Computed values

crystal & space group & functional & remark & result \\
\hline
Pt2Ga & Pmma & DFT (r2SCAN) & metallic, and in good metals electrons carry most of the heat & bulk modulus divided by modulus of rigidity 2.85; vl 4.26 km/s; transverse elastic wave velocity vt 2.08 km/s; average speed of sound 2.34 km/s; Debye temperature θD 283 K; minimum phonon thermal conductivity 0.77 W m-1 K-1 \\
Ca2Ni3RhAs4 & P-4m2 & DFT (r2SCAN) & - & mean Bader atomic volume of calcium 13.0 Å^3; mean Bader atomic volume of nickel 13.7 Å^3; mean Bader atomic volume of rhodium 19.0 Å^3; mean Bader atomic volume of arsenic 19.9 Å^3 \\
Zr2RhAl3 & P6_3/mmc & DFT (r2SCAN) & - & Bader partial charge averaged over Zr sites 1.18 e; Bader partial charge averaged over Rh sites -3.43 e; Bader partial charge averaged over Al sites 0.35 e \\
CaHgGe & P63mc & hybrid DFT (HSE06) & - & theoretical bandgap energy 0.00 eV \\
IrICl2 & P-1 & hybrid DFT (HSE06) & - & theoretical bandgap energy 2.63 eV \\
ZrTa2Nb6 & C2/m & DFT (r2SCAN) & - & reflectivity (450 nm) 52 %; reflectivity (550 nm) 50 %; reflectivity (633 nm) 57 %; reflectivity (650 nm) 59 % \\
LaScPt2Si2 & P-3m1 & DFT (r2SCAN) & - & La 5d orbital occupancy per atom 2.0; mean energy of the filled lanthanum 5d states measured from the Fermi level -2.55 eV; La 4f orbital occupancy per atom 0.2; mean energy of the filled lanthanum 4f states measured from the Fermi level -1.88 eV; Sc 3d orbital occupancy per atom 1.9; mean energy of the filled scandium 3d states measured from the Fermi level -2.87 eV \\
Cs2Li2P2Se6 & C2/m & r2SCAN+rVV10 shifted to the HSE06 gap & - & long-wavelength refractive index 2.16; ion-clamped dielectric constant 4.66; index of refraction at 589 nm 2.28; birefringence in the long-wavelength limit 0.181; Δn(589 nm) 0.224; direct absorption edge (α = 1 μm⁻¹) 2.95 eV \\
C26H38Ge2N4 & P-1 & r2SCAN+rVV10 shifted to the HSE06 gap & - & long-wavelength refractive index 1.80; ion-clamped dielectric constant 3.23; index of refraction at 589 nm 1.88; birefringence in the long-wavelength limit 0.343; Δn(589 nm) 0.451; Abbe number 11 \\
Pt8GaSi2 & C2/m & DFT (r2SCAN) & - & free-carrier plasma energy without interband screening 6.51 eV; smallest principal value of unscreened ħω_p 6.35 eV; lowest volume plasmon energy Ep 19.74 eV; localized surface plasmon resonance quality factor −ε1/ε2 at 633 nm 0.41; solar absorptivity of the opaque material 30 %; luminous transmittance of a 10 nm thick film 21 % \\
EuBi2O4Cl & P4/mmm & DFT (r2SCAN) & - & dE_g/dP 10.4 meV/GPa; theoretical band-gap deformation potential dE_g/d ln V -0.70 eV; theoretical rate of change of the minimum vertical gap with the natural logarithm of volume -0.70 eV; d ln μ/d ln V of the magnetic moment μ 0.05; hydrostatic bulk modulus 67.3 GPa \\
Na3AgU2Te6 & C2/m & hybrid DFT (HSE06) & - & theoretical bandgap energy 1.44 eV \\
Nb5CrMn4 & P4/mmm & DFT (r2SCAN) & - & 11 component of the elastic stiffness tensor in Voigt notation 425 GPa; 12 component of the elastic stiffness tensor in Voigt notation 123 GPa; 13 component of the elastic stiffness tensor in Voigt notation 116 GPa; 33 component of the elastic stiffness tensor in Voigt notation 406 GPa; 44 component of the elastic stiffness tensor in Voigt notation 72.7 GPa; 66 component of the elastic stiffness tensor in Voigt notation 73.4 GPa \\
Sr2InAlTe5 & Cmc2_1 & r2SCAN+rVV10 shifted to the HSE06 gap & - & a-axis refractive index at 589 nm 3.46; refractive index nb at 589 nm 3.14; index of refraction for c-polarized light (589 nm) 2.96 \\
Sr3Ag4Zn4 & Immm & DFT (r2SCAN) & - & formation energy per atom -0.23 eV atom⁻¹ \\
Ba2YAlSe5 & P-1 & r2SCAN+rVV10 & - & 11 component of the elastic stiffness tensor in Voigt notation 62.5 GPa; 12 component of the elastic stiffness tensor in Voigt notation 26.0 GPa; 13 component of the elastic stiffness tensor in Voigt notation 23.5 GPa; 22 component of the elastic stiffness tensor in Voigt notation 77.3 GPa; 23 component of the elastic stiffness tensor in Voigt notation 21.9 GPa; 33 component of the elastic stiffness tensor in Voigt notation 62.5 GPa \\